formula	symmetry	functional	resistivity times mean free path along worst axis [×10⁻¹⁶ Ω m²]	spin polarisation of current [%]
Ta2MnCo3	R-3m	DFT-r2SCAN	16.6	-5
BiSc<sub>3</sub>	No. 139	DFT-r2SCAN	42.8	26